Simulation summary

According to r²SCAN+rVV10, Pm-3m KZnF3(100) on a F-43m SiGe(110) substrate, lattice match 2 has a work of separation W_sep of 1.00 J m⁻², a shortest interatomic distance across the interface of 1.64 Å and an interfacial dipole shift of -0.224 eV.
At the DFT (r2SCAN) level, CuInTiTe3 [P21/m] shows an average volume per atom of 26.9 Å³ per atom.
At the r²SCAN+rVV10 level, Fm-3m Ag(100) on an I41/amd LuPO4(110) substrate shows a shortest interatomic distance across the interface of 2.42 Å and an interfacial dipole shift of 0.158 eV.
At the r²SCAN+rVV10 with HSE06 band edges level, Fm-3m NaI(100) deposited on P4/nmm BaHBr(001) shows a VBO (NaI relative to BaHBr) of -0.414 eV and a CBO (NaI relative to BaHBr) of -0.0258 eV.